DFT results

crystal	space group	system	method	remark	result
hexagonal S1 Ti1	P63/mmc, #194	-0.5% uniaxial strain along [0001]	LDA	-	DOS near E_F (about ±0.2 eV) 0.589 states/eV per atom; Fermi velocity averaged over the Fermi surface 2.902 10⁵ m/s; E_strained − E_unstrained 0.345 meV atom⁻¹; σ (uniaxial, tension positive) -1.338 GPa
hcp Hf	-	-	PBEsol	-	DOS near E_F (about ±0.2 eV) 0.795 states/eV per atom; Fermi velocity averaged over the Fermi surface 3.534 10⁵ m/s; intraband plasma frequency ω_p (isotropic average) 4.263 eV; intraband plasma frequency ω_p (E ∥ ab) 4.179 eV; Drude plasma frequency for light polarized along c 4.426 eV; direction-averaged ρλ 13.52 10⁻¹⁶ Ω m²
hexagonal In2 Ni1 O6 Sn1	P-6m2, #187	-	LAK	-	DOS near E_F (about ±0.2 eV) 0.142 states/eV per atom
hexagonal Re1 S4 W1	P-6m2, #187	-	rev-vdW-DF2	-	DOS near E_F (about ±0.2 eV) 0.543 states/eV per atom; degree of spin polarisation around E_F 14.72 %; maximum spin magnetic moment on a single atom 0.404 μB
orthorhombic N3 Nb2 Zr1	Immm, #71	-1% biaxial strain in the (001) plane	r2SCAN	-	DOS near E_F (about ±0.2 eV) 0.309 states/eV per atom; E_strained − E_unstrained 3.835 meV atom⁻¹; average of the two in-plane principal stresses (tension taken as positive) -5.381 GPa
cubic Nb1 Ni1 Si1	F-43m, #216	-	LDA	-	DOS near E_F (about ±0.2 eV) 0.904 states/eV per atom; Fermi velocity averaged over the Fermi surface 3.205 10⁵ m/s
CrSi2-type TaGe2	-	-	LDA (VWN)	-	DOS near E_F (about ±0.2 eV) 0.381 states/eV per atom
tetragonal C1 N3 Nb3 Ti1	P4/mmm, #123	-1% biaxial strain in the (001) plane	PBEsol	doubtful: the k-mesh, or the interpolation on it, may be too coarse	DOS near E_F (about ±0.2 eV) 0.460 states/eV per atom
monoclinic Ge1 Pd1 Pt3 Si3	Pm, #6	+2% uniaxial strain along [010]	AM05	-	DOS near E_F (about ±0.2 eV) 0.246 states/eV per atom
Co3Fe	P-3m1	on the lattice of Co3Al	PBE	doubtful	DOS near E_F (about ±0.2 eV) 1.280 states/eV per atom
monoclinic Hf1 Nb3 Si4	Pm, #6	-	rev-vdW-DF2	-	DOS near E_F (about ±0.2 eV) 0.546 states/eV per atom
simple cubic Sb	-	-	r²SCAN+SOC	doubtful	DOS near E_F (about ±0.2 eV) 0.478 states/eV per atom